DFT results

When LaSnO (201) [P4/nmm] is calculated with r²SCAN+rVV10, the γ_surf is 0.88 J/m².